1. Ba2 Cs2 O6 Pu1 in C2/m: r2SCAN shifted to the HSE06 gap computed absorption onset relative to the band gap 0.00 eV, absorption threshold for vertical transitions at α = 10 μm⁻¹ 4.15 eV, linear absorption coefficient (direct transitions, 589 nm) 0.00 per μm, photovoltaic efficiency limit of a 0.5 μm film from direct optical transitions 3.7 %
2. La2YAuTe5 in Cmc21: r2SCAN+rVV10 shifted to the HSE06 gap computed absorption onset relative to the band gap 0.42 eV, absorption threshold for vertical transitions at α = 10 μm⁻¹ 1.43 eV, linear absorption coefficient (direct transitions, 589 nm) 17 per μm, photovoltaic efficiency limit of a 0.5 μm film from direct optical transitions 10.3 %
3. Fr3 O8 S2 in C2/m: r2SCAN shifted to the HSE06 gap computed absorption onset relative to the band gap 0.00 eV, absorption threshold for vertical transitions at α = 10 μm⁻¹ 0.58 eV, linear absorption coefficient (direct transitions, 589 nm) 0.00 per μm, photovoltaic efficiency limit of a 0.5 μm film from direct optical transitions 7.0 %
4. Br8 H2 Np1 Rb1 in P-1: r2SCAN+rVV10 shifted to the HSE06 gap computed absorption onset relative to the band gap 0.52 eV, absorption threshold for vertical transitions at α = 10 μm⁻¹ 2.49 eV, linear absorption coefficient (direct transitions, 589 nm) 0.54 per μm, photovoltaic efficiency limit of a 0.5 μm film from direct optical transitions 16.1 %
5. BaCaBiH in P4/nmm: r2SCAN shifted to the HSE06 gap + spin-orbit coupling computed absorption onset relative to the band gap 0.31 eV, absorption threshold for vertical transitions at α = 10 μm⁻¹ 1.95 eV, linear absorption coefficient (direct transitions, 589 nm) 17 per μm, photovoltaic efficiency limit of a 0.5 μm film from direct optical transitions 25.5 %
6. VO2 (vanadium dioxide) in Pca21: r2SCAN+U shifted to the HSE06 gap computed absorption onset relative to the band gap 0.12 eV, absorption threshold for vertical transitions at α = 10 μm⁻¹ 2.35 eV, linear absorption coefficient (direct transitions, 589 nm) 0.00 per μm, photovoltaic efficiency limit of a 0.5 μm film from direct optical transitions 17.9 %
7. C3 Eu4 I3 Li1 N6 in P63/mmc: r2SCAN shifted to the HSE06 gap computed absorption onset relative to the band gap 0.07 eV, absorption threshold for vertical transitions at α = 10 μm⁻¹ 2.94 eV, linear absorption coefficient (direct transitions, 589 nm) 0.00 per μm, photovoltaic efficiency limit of a 0.5 μm film from direct optical transitions 15.3 %
8. Ba1 Pt2 S3 in P41212: r2SCAN shifted to the HSE06 gap computed absorption onset relative to the band gap 0.18 eV, absorption threshold for vertical transitions at α = 10 μm⁻¹ 2.87 eV, linear absorption coefficient (direct transitions, 589 nm) 0.00 per μm, photovoltaic efficiency limit of a 0.5 μm film from direct optical transitions 12.1 %
9. Ag2V2O7 in C2/m: r2SCAN shifted to the HSE06 gap computed absorption onset relative to the band gap 0.11 eV, absorption threshold for vertical transitions at α = 10 μm⁻¹ 1.99 eV
10. Na3 Sc2 Sm1 Te6 in C2/m: r2SCAN+rVV10 shifted to the HSE06 gap (remark: 4f levels left out) computed absorption onset relative to the band gap 0.74 eV, absorption threshold for vertical transitions at α = 10 μm⁻¹ 2.40 eV, linear absorption coefficient (direct transitions, 589 nm) 0.00 per μm, photovoltaic efficiency limit of a 0.5 μm film from direct optical transitions 10.4 %
11. F8 Hg2 Rh1 in P-1: r2SCAN shifted to the HSE06 gap computed absorption onset relative to the band gap 0.04 eV, absorption threshold for vertical transitions at α = 10 μm⁻¹ 2.40 eV, linear absorption coefficient (direct transitions, 589 nm) 0.00 per μm, photovoltaic efficiency limit of a 0.5 μm film from direct optical transitions 8.6 %
12. GeVTe4 in Cmc21: r2SCAN+rVV10 shifted to the HSE06 gap computed absorption onset relative to the band gap 0.14 eV, absorption threshold for vertical transitions at α = 10 μm⁻¹ 1.44 eV, linear absorption coefficient (direct transitions, 589 nm) 35 per μm, photovoltaic efficiency limit of a 0.5 μm film from direct optical transitions 21.0 %